{"compound": "GeSi5C5Sn", "space_group": "P3m1", "system": "neutral Si vacancy (site 2 of 5), 36-atom cell", "method": "GFN1-xTB (tight binding)", "D(E) averaged from about 0.4 eV below to about 0.4 eV above EF [states/eV per atom]": 0.242}
{"compound": "TaW₃S₆Te₂", "space_group": "P3m1, No. 156", "method": "optB86b-vdW", "remark": "doubtful", "D(E) averaged from about 0.4 eV below to about 0.4 eV above EF [states/eV per atom]": 0.242}
{"compound": "Hf3TiN4", "space_group": "Pmmm", "system": "Nb substituting for Hf (site 1 of 2), 1 in 12", "method": "GGA-PBEsol", "D(E) averaged from about 0.4 eV below to about 0.4 eV above EF [states/eV per atom]": 0.328}
{"compound": "Sn₄As₃", "space_group": "R-3m, No. 166", "method": "GGA-PBEsol", "D(E) averaged from about 0.4 eV below to about 0.4 eV above EF [states/eV per atom]": 0.326}
{"compound": "PtPdSi2", "space_group": "P21/m", "system": "neutral Pd interstitial, under -3% of biaxial strain in the (010) plane (on the ordered crystal's own axes), 32-atom cell", "method": "r²SCAN", "D(E) averaged from about 0.4 eV below to about 0.4 eV above EF [states/eV per atom]": 0.203}
{"compound": "VMoN₂", "space_group": "P-3m1, No. 164", "system": "neutral N interstitial (Nᵢ), 36-atom host supercell", "method": "GGA-PBEsol", "D(E) averaged from about 0.4 eV below to about 0.4 eV above EF [states/eV per atom]": 0.421}
{"compound": "HfZr4CN4", "space_group": "Cm", "system": "neutral C interstitial, 30-atom cell", "method": "GGA-PBE", "D(E) averaged from about 0.4 eV below to about 0.4 eV above EF [states/eV per atom]": 0.276}
{"compound": "MoCoSi", "space_group": "F-43m, No. 216", "method": "BLYP", "remark": "doubtful: the average over energy may be far from the value at the Fermi level itself, and can even change the other way", "D(E) averaged from about 0.4 eV below to about 0.4 eV above EF [states/eV per atom]": 1.045, "spin polarisation of the electronic states near the Fermi level [%]": 35.37}
{"compound": "Ti2TaNbRu4", "space_group": "P4/mmm", "system": "neutral Ti-on-Nb antisite, 32-atom cell", "method": "r²SCAN", "D(E) averaged from about 0.4 eV below to about 0.4 eV above EF [states/eV per atom]": 0.644}
{"compound": "CoTiF₆", "space_group": "Fm-3m, No. 225", "method": "GGA-PBEsol", "remark": "not the ground state", "D(E) averaged from about 0.4 eV below to about 0.4 eV above EF [states/eV per atom]": 0.483, "spin polarisation of the electronic states near the Fermi level [%]": -100, "highest spin moment of any atom [Bohr magnetons]": 2.580}
{"compound": "NaGa₄", "space_group": "I4/mmm, No. 139", "system": "neutral Ga monovacancy (VGa) (4-fold site), 25-atom host supercell", "method": "GGA-PBEsol", "D(E) averaged from about 0.4 eV below to about 0.4 eV above EF [states/eV per atom]": 0.287}
{"compound": "WMoP₂As₂", "space_group": "Cm, No. 8", "system": "As-site Te (TeAs) (5-fold site), 8.33% Te doping", "method": "GGA-PBEsol", "D(E) averaged from about 0.4 eV below to about 0.4 eV above EF [states/eV per atom]": 0.253}
{"compound": "rock salt ZrN", "space_group": "Fm-3m, No. 225", "method": "LDA", "D(E) averaged from about 0.4 eV below to about 0.4 eV above EF [states/eV per atom]": 0.322}
{"compound": "IrRu2Fe6Ni3", "space_group": "Cmmm", "method": "r²SCAN", "remark": "doubtful: the average over energy may be far from the value at the Fermi level itself, and can even change the other way", "D(E) averaged from about 0.4 eV below to about 0.4 eV above EF [states/eV per atom]": 0.956, "spin polarisation of the electronic states near the Fermi level [%]": -33.01}
{"compound": "NaAlGe", "space_group": "P4/nmm, No. 129", "method": "revPBE", "D(E) averaged from about 0.4 eV below to about 0.4 eV above EF [states/eV per atom]": 0.148}
{"compound": "Zr₂CN", "space_group": "P4/mmm, No. 123", "system": "Zr-site Hf (HfZr) (next to 5 C and 1 N), 16.7% Hf doping", "method": "LDA", "D(E) averaged from about 0.4 eV below to about 0.4 eV above EF [states/eV per atom]": 0.246}